DFT results

Crystal, Case, Theory, Remark, Result
otherwise H-covered 4H-SiC(000-1), "reaction H(g) + Cl* → HCl(g) (abstraction by a radical) at a surface C atom, a neighbouring C bears H, 0.98 nm² cell", r²SCAN+rVV10, -, Bader charge of the reacting C atom at the transition state -1.98 e; Bader charge of the reacting Cl atom at the transition state -0.33 e; Bader charge of the reacting H atom at the transition state 0.01 e
"methylated amorphous SiO2 (a model of SiOCH), with 2.8 Si-CH3 and 1.4 OH per nm²", "reaction C-H* + RuO4 → C-(RuO4·H)* at a full inhibitor layer of HCOOH (bound by HCOOH + OH* → CHO2* + H2O; 1.4 per nm²), less one molecule per cell,, 1.45 nm² cell", r²SCAN+rVV10, one patch of a glass that a learned potential made; the slab may have a lower form, Bader charge of the reacting C atom at the transition state -0.86 e; Bader charge of the reacting H atom at the transition state 0.45 e
pristine Cu(111), "reaction Ta(NMe2)5 → C10H29N5Ta* + H* (by C-H scission; Ta(NMe2)5 = pentakis(dimethylamido)tantalum) at a full inhibitor layer of acetylacetone (enol) (bound by Hacac → C5H7O2* + ½ H2; 2.7 per nm²), less one molecule per cell,, 1.48 nm² cell", r²SCAN+rVV10, "an unconfirmed saddle; the inhibitors move aside, over an unknown barrier", Bader charge of the reacting C atom at the transition state 0.57 e; Bader charge of the reacting H atom at the transition state -0.23 e
pristine Ru(0001), "reaction Ru(dmbd)(CO)3 → Ru(dmbd)(CO)2* + CO* (Ru(dmbd)(CO)3 = tricarbonyl(2,3-dimethylbutadiene)ruthenium) at a full inhibitor layer of butanal (bound by butanal → C4H7O* + ½ H2; 3.8 per nm²), 1.57 nm² cell", r²SCAN+rVV10, "an unconfirmed saddle; the inhibitors move aside, over an unknown barrier", Bader charge of the reacting C atom at the transition state 0.68 e
pristine W(110), "reaction Ru(tmm)(CO)3 → C7H5O3Ru* + H* (by C-H scission; Ru(tmm)(CO)3 = tricarbonyl(trimethylenemethane)ruthenium) at a full inhibitor layer of ethanol (bound by EtOH → C2H5O* + ½ H2; 6.7 per nm²), less one molecule per cell,, 1.48 nm² cell", r²SCAN+rVV10, "other bonds change too; the inhibitors move aside, over an unknown barrier; the reference layer relaxed to a lower form", Bader charge of the reacting C atom at the transition state -0.80 e; Bader charge of the reacting H atom at the transition state -0.14 e
pristine TiN(100), "reaction EtOH → C2H5O* + H* (by C-H scission, on the surface's metal atoms; EtOH = ethanol), 1.16 nm² cell", r²SCAN+rVV10, -, Bader charge of the reacting C atom at the transition state -0.25 e; Bader charge of the reacting H atom at the transition state -0.21 e
pristine Mo(110), "reaction Mo(cht)(CO)3 → Mo(cht)(CO)2* + CO* (Mo(cht)(CO)3 = tricarbonyl(cycloheptatriene)molybdenum), 1.12 nm² cell", r²SCAN+rVV10, -, Bader charge of the reacting C atom at the transition state -0.21 e
a-Si3N4 with 4.3 NH2/nm² and 4.3 NH/nm², "reaction [C4H6O2]H* + RuO4 → [C4H6O2]ORuO2(OH)* at a full inhibitor layer of butanoic acid (bound by nPrCOOH + NH2* → C4H7O2* + NH3; 4.3 per nm²), 1.16 nm² cell", r²SCAN+rVV10, one patch of a glass that a learned potential made; the slab has a lower form, Bader charge of the reacting C atom at the transition state -0.07 e; Bader charge of the reacting H atom at the transition state 0.39 e
pristine Pt(111), "reaction butanal → C4H7O* + H* (by C-H scission), 1.07 nm² cell", r²SCAN+rVV10, its electronic state is in doubt, Bader charge of the reacting C atom at the transition state 0.65 e; Bader charge of the reacting H atom at the transition state 0.00 e